a-InGaZnO₄ cooled at a rate of 3 × 10¹² K/s, O atom (bonded to 1 Ga and 2 Zn; to 1 Ga and 3 Zn without the defect; 1.88 Å from the defect) at interstitial H (charge -1; as a hydroxyl; nearest metals Ga at 2.4 Å, In at 2.5 Å, Zn at 2.6 Å, In at 2.6 Å and Ga at 3.5 Å) / LAK on r2SCAN geometries (remark: such values missed their lab check; a learned potential made the glass; metals trap two of the electrons, and in HSE06 such forms are almost never as stable as charge +1; includes a lasting rearrangement of the glass) / C_Q (e²qQ/h) of ¹⁷O: -4.69 MHz